Simulation summary

Crystal  Symmetry  Theory  Result
Cs4CuAgAs2  C2/m  r2SCAN+rVV10  Cu NQCC (absolute value) 47.4 MHz; highest NQR transition frequency for Cu 23.8 MHz; EFG Vzz (Ag) -22.3 ×10²¹ V/m²; electric field gradient asymmetry η at the silver nucleus 0.04; EFG Vzz (As) 6.31 ×10²¹ V/m²; electric field gradient asymmetry η at the arsenic nucleus 0.41
HfNiPtZn  I-4m2  r2SCAN  Ni NQCC (absolute value) 18.1 MHz; highest NQR transition frequency for Ni 9.04 MHz; EFG Vzz (Zn) 0.39 ×10²¹ V/m²; electric field gradient asymmetry η at the zinc nucleus 0.00; Zn NQCC (absolute value) 1.16 MHz; highest NQR transition frequency for Zn 0.349 MHz